First-principles data

monoclinic AgSeO3 [C2/m, monoclinic]
functional: vdW-DF-cx
formation energy: -0.50 eV per atom

trigonal Al4O [P3m1, trigonal]
functional: r2SCAN+rVV10
magnetic moment: 0.00 μB per atom

rhombohedral LaSr4SbTe2Se2 [R3m, rhombohedral], neutral missing selenium atom
functional: r2SCAN+rVV10
change of the net moment by a vacancy: 0.00 μB

rhombohedral Ta2NaKO6 [R3m, rhombohedral]
functional: HSE06
formation energy: -2.73 eV per atom

(010) orthorhombic Sr3ONF surface [Imm2, orthorhombic]
functional: HSE06, as a correction to r2SCAN
electron affinity by HSE06: 0.10 eV
ionisation energy by HSE06 at the most stable face: 2.60 eV

monoclinic germanium arsenide (GeAs) [C2/m, monoclinic]
functional: r2SCAN
volume: 26.7 Å³ per atom

orthorhombic AlSmBaO4 [P2_12_12_1, orthorhombic]
functional: r2SCAN
volume: 14.1 Å³ per atom

InOCl [R3m], (11-20) surface
functional: r2SCAN+rVV10
surface energy: 0.86 J/m²

PbGa7O9F7 [P2]
functional: r2SCAN+rVV10
formation energy: -2.25 eV per atom

monoclinic MgLaBaSbO6 [Pc, monoclinic]
functional: PBEsol
binding energy of a hydrogen-like donor: 26.05 meV
orbital radius of a hydrogen-like donor: 13.6 Å
static permittivity that screens a point charge: 20.1

(20-21) trigonal Ge3SiO8 surface [P3_221, trigonal]
functional: r2SCAN
ionization energy: 7.75 eV

K2Ba2(O2)3 [C2/m]
functional: r2SCAN
hole self-trapping energy: 0.95 eV
depth of the self-trapped hole's level: 2.22 eV

monoclinic Cd2Ag2P3S9 [C2, monoclinic]
functional: HSE06
magnetic moment: 0.00 μB per atom

orthorhombic AgAsO2F2 [Cmmm, orthorhombic], germanium substitutional on arsenic
functional: the study of a defect (r2SCAN, against HSE06's band edges)
defect's formation energy in mid-gap, under the growth that favours it: 0.64 eV

Ag13In7Ga7IO28 [P3]
functional: HSEsol
volume: 13.1 Å³ per atom

(010) orthorhombic CoMnNb surface [Imma, orthorhombic]
functional: r2SCAN
surface energy: 2.49 J/m²